First-principles data

* Th3Rh3AlGa2 in Amm2: r²SCAN average DOS within approximately ±0.4 eV of the Fermi level 0.604 states/eV per atom, mixing enthalpy with respect to P-62m ThRhAl and P-62m ThRhGa -3.281 meV/atom
* ordered Sn0.1Si0.4Ge0.5 in Cm: GGA-PBE E_f 0.05 eV per atom
* GeSiO4 in P21/c, (010) surface, 8.7 Å film: HSE06@PBE calculated Eg 4.58 eV
* WMoTe4 in Pmn21, sheet, 1 layer: PBE+D3(BJ) work function φ 4.42 eV
* SiGe3N4O2 in P1, neutral O interstitial, 30-atom cell: HSE06@PBE calculated largest spacing between adjacent energy levels near the Fermi level 4.641 eV, calculated gap between the highest occupied and lowest unoccupied levels 4.641 eV
* RuNiGe2 (1 0 0) surface in P21, 4.7 Å film: GGA-PBE specific surface energy 1.32 J/m²
* AgMgZn in Cmcm: PET-OMAD-S (machine-learned potential) volume per atom 17.2 Å³ per atom
* MnFe3 in Cmmm: LDA (VWN) average DOS within approximately ±0.4 eV of the Fermi level 1.226 states/eV per atom, spin polarization near EF 37.37 %, maximum atom-resolved spin moment 2.242 μ_B
* Al2CS in R3m, neutral missing Al atom (3-fold site), 28-atom cell, from the pure elements: PBE+D3(BJ) (remark: doubtful: it includes the strain energy of another functional's geometry) E_form 5.92 eV
* Ca2InN in Cmcm, C-on-N substitution, 12.5% C: GGA-PBE (remark: doubtful) average DOS within approximately ±0.4 eV of the Fermi level 0.398 states/eV per atom
* wurtzite InSb, Te-on-Sb substitution, 12.5% Te: GGA-PBE lattice parameter along the a axis 4.732 angstrom, c-axis lattice parameter 7.693 angstrom, mean dopant-site bond length (CN = 4) 2.986 angstrom, relative change in volume per atom 1.966 %
* FeB-type ZrGe (0 0 1) surface, 10.8 Å film: GGA-PBE average DOS within approximately ±0.2 eV of the Fermi level 0.526 states/eV per atom
* SnGeS2Se2 in C2/m, two-dimensional structure, 1 layer: rev-vdW-DF2 cleavage energy Ecl 0.28 J/m²
* MnCoS2 in P-3m1: GGA-PBEsol average DOS within approximately ±0.4 eV of the Fermi level 0.639 states/eV per atom, spin polarization near EF 6.10 %, maximum atom-resolved spin moment 2.462 μ_B
* CoPtNi in P3m1, neutral Co-on-Pt antisite, 27-atom cell, from the pure elements: MACE-MPA-0 (machine-learned potential) E_form 0.04 eV
* rutile TiO2 in P42/mnm: GGA-PBE lattice parameter along the a axis 4.647 angstrom, c-axis lattice parameter 2.968 angstrom, D_calc 4.140 g cm⁻³, mean distance to the closest neighbouring atom 1.960 angstrom, mean bond length at the Ti site for 6-fold coordination 1.975 angstrom; vs experimental value: a = 4.594, c = 2.962 Å (rutile), density 4.17 g/cm³ (rutile, given as specific gravity)
* In2AlAsSb2 (11-20) surface in P3m1, 4.5 Å film: GGA-PBE VBM depth below vacuum 5.07 eV
* wurtzite GaN in P63mc, (10-10) surface, 8.4 Å film: LDA VBM depth below vacuum 5.99 eV; vs experimental value: GaN (P63mc): ionisation energy 7.5 eV (p-type; sum of electron affinity and band gap)
* TlGaTe2 in I4/mcm: r²SCAN K0 26 GPa
* A15 Mo3Si in Pm-3n: r²SCAN average DOS within approximately ±0.4 eV of the Fermi level 0.468 states/eV per atom
* ordered W0.5Mo0.5N in Pmm2: PET-OMAD-S (machine-learned potential) volume per atom 10.0 Å³ per atom
* PbCdSeTe (11-20) surface in R3m, 6.4 Å film: r2SCAN+rVV10 electron affinity 3.19 eV
* Si3H, two-dimensional structure, with Cl for the outermost H: HSE06 calculated min. direct gap 2.348 eV
* CuCo2S4 in I41/amd, neutral Co-on-Cu antisite, 28-atom cell: GGA-PBE mean outward relaxation of the nearest neighbours around the defect -0.092 angstrom, max. displacement of host atoms 0.093 angstrom